First-principles data

r2SCAN meta-GGA gives a neutral La vacancy in MgLaRh4 (F-43m) (24-atom cell, from the pure elements) a formation energy of 3.65 eV.
MACE-MPA-0 (machine-learned potential) gives B6Sb (R-3m) a volume of 10.6 Å³/atom.
HSE06 hybrid DFT predicts that the full-Heusler Ba2AuSb(110) surface (11.5 Å thin film) has a calculated band gap of 0.79 eV.
BEEF-vdW gives the neutral Va_Br defect (4-fold site) in Na2CdBr4 (Cmmm) (supercell size: 28 atoms, reference: pure elements) (remark: doubtful: it includes the strain energy of another functional's geometry) a formation energy of 3.23 eV.
AM05 predicts that the Ba5Mg(110) surface (P4/mmm) (6.1 Å thin film) has a work function of 0.63 eV.
PET-MAD-S 1.6 (machine-learned potential) predicts that IrRhZn4Si2 (P-6m2) has a formation energy of -0.41 eV/atom.
When UAs (NaCl type, Fm-3m) is measured, the ordered moment is 2.24 μB (for U, extrapolated to 0 K, neutron diffraction). r²SCAN+SOC predicts that UAs (Pm-3m) has a density of states within about 0.2 eV of the Fermi level of 0.901 states/eV per atom, a largest spin moment on one atom of 2.659 μB and a largest orbital moment on one atom, in size of 1.232 μB.
MS0 predicts that the (100) surface of UOSe (P4/nmm) (5.7 Å film) has an ionization potential of 4.26 eV.
r2SCAN meta-GGA predicts that the (001) surface of NbPt8 (I4/mmm) (5.9 Å film) has a work function of 5.27 eV.
r2SCAN meta-GGA predicts that the (010) surface of Ca5MgS6 (C2/m) (5.9 Å film) has a surface energy of 1.09 J/m2.
r2SCAN meta-GGA gives L11 PtCu (R-3m) a density of states within about 0.4 eV of the Fermi level of 0.479 states/eV per atom.
r2SCAN meta-GGA predicts that the neutral Va_Al defect (site 1 of 4) in GaAl4B3N8 (Cm) (supercell size: 32 atoms) (remark: doubtful: the cell, or its vacuum, may be too small for this result) has a net spin moment of the cell of 1 μB and a largest spin moment on one atom of 0.546 μB.
PET-OMat-S (machine-learned potential) gives Ta3B2 (P4/mbm) a volume of 12.7 Å³/atom.
r²SCAN+rVV10 gives Ag2MnCr2S6 (C2/m) (remark: doubtful: it includes the strain energy of another functional's geometry) a formation energy of -0.79 eV/atom.
r2SCAN meta-GGA gives the neutral Va_Sc defect in YSc2Al3N6 (P-3m1) (supercell size: 48 atoms) (remark: doubtful: the moment doesn't fit the electron count, so bands are partly filled on this k-mesh) a net spin moment of the cell of 2.054 μB and a largest spin moment on one atom of 0.348 μB.
MACE-MPA-0 (machine-learned potential) predicts that the Co8In(001) surface (I4/mmm) (5.3 Å thin film) has a surface energy of 2.17 J/m2.
DFT (PBEsol) predicts that the Na_Pt defect in Cu3Au-type PtCu3 (25% Na doping) has a density of states within about 0.4 eV of the Fermi level of 0.353 states/eV per atom.
DFT-LDA gives the NbRhAu(110) surface (I4mm) (4.7 Å thin film) a calculated band gap of 0.00 eV.
r²SCAN+rVV10 predicts that a neutral Ni vacancy (site 2 of 4) in RhCo2Ni9 (P4/mmm) (48-atom cell, from the pure elements) (remark: doubtful: it includes the strain energy of another functional's geometry) has a formation energy of 1.90 eV.
AM05 predicts that the Ir_Cu defect in stannite Cu2CdSnSe4 (I-42m) (substitution level 1/8) (remark: doubtful: the moment doesn't fit the electron count, so bands are partly filled on this k-mesh) has a net spin moment of the cell of 0.782 μB and a largest spin moment on one atom of 0.316 μB.
optPBE-vdW gives SnGeSi4 (I-4m2) (remark: doubtful: it includes the strain energy of another functional's geometry) a formation energy of 0.11 eV/atom.
r2SCAN meta-GGA predicts that Co8N (Fm-3m) has a density of states within about 0.4 eV of the Fermi level of 0.831 states/eV per atom, a spin polarisation near the Fermi level of -67.11 % and a largest spin moment on one atom of 2.084 μB.
DFT (PBEsol) gives the Bi2InO4F(010) surface (C2/m) (5.1 Å thin film) an ionization potential of 5.43 eV.
In experiments on Zn2SiO4 (willemite, R-3), the formation enthalpy is -1636.5 kJ/mol (298 K). SevenNet-l3i5+D3(BJ) (machine-learned potential) gives Zn2SiO4-V (Imma) a formation energy of -1.99 eV/atom.
rev-vdW-DF2 predicts that the Cs_Ba defect in BaSn2Ge2 (I4/mmm) (substitution level 1/5) (remark: doubtful: it includes the strain energy of another functional's geometry) has a substitution energy of 0.99 eV.
DFT (PBEsol) gives the (010) surface of Rh2CoCu2Al5 (Amm2) (8.3 Å film) a magnetic moment of 0.01 μB/atom.
HSE06 hybrid DFT predicts that a (110)-oriented film of MgY2Ag (ca. 10 Å thick, outermost silver exchanged for gold) has a calculated band gap of 0.00 eV.
r²SCAN+rVV10 gives Br substituting for S (site 5 of 5) in Cd4Zn4S5Te3 (P3m1) (1 in 15) a substitution energy of 0.91 eV.
WC gives the (010) surface of Hf2O (Pnnm) (8.5 Å film) (remark: doubtful: it includes the strain energy of another functional's geometry) a surface energy of 2.73 J/m2.
DFT-LDA gives the HfTeH2(11-20) surface (R3m) (8.9 Å thin film) an electron affinity of 4.20 eV.
r2SCAN meta-GGA gives Hf6Ta4Ga5Ge (C2/m) (close pair) a density of states within about 0.4 eV of the Fermi level of 0.405 states/eV per atom and an interaction energy of the pair (negative for attraction) of 0.025 eV.
HSE06 hybrid DFT gives Y3In3SeS5 (Cm) a calculated band gap of 1.30 eV.